Simulation summary

Q: What does PBEsol give for Co interface diffusion at the Cu(111) ∥ α-quartz SiO<sub>2</sub>(0001) CSL interface (O-terminated) (matched at 4:1 surface cells, rotated by 0°, SiO2 strained by 2.8% and 2.8%) (remark: the same calculation in r2SCAN missed its lab check; an idealized interface)?
A: The segregation energy from its most stable site in bulk Cu (negative if bound) is -0.03 eV.

Q: What does r2SCAN give for Ti diffusing along the Cu(111)/TiN(111) CSL interface (N termination) (matched at 4:3 surface cells, rotated by 30°, TiN strained by -2.4% and -2.4%) (remark: this method missed its lab check; an idealized interface)?
A: The segregation energy from its most stable site in bulk Cu (negative if bound) is -2.63 eV.

Task: estimate the RPBE result for the fcc Cu Σ9 (114)[1-10] symmetrical tilt grain boundary containing Ag (0.92 solute atoms per nm²) (remark: the same calculation in r2SCAN missed its lab check; a lower structure may exist).
Answer: segregation energy from its most stable site in bulk Cu (negative if bound) (most stable site) -0.41 eV

Task: estimate the RPBE+D4 result for Ti diffusion along the coincidence interface of Cu(111) with two sheets of graphene (matched at 12:13 surface cells, rotated by 16.1°, graphene strained by -1.5% and -1.5%) (remark: the same calculation in r2SCAN missed its lab check; an idealized interface; its electronic state is unsure; its dispersion energy is unsure).
Answer: segregation energy from its most stable site in bulk Cu (negative if bound) -0.20 eV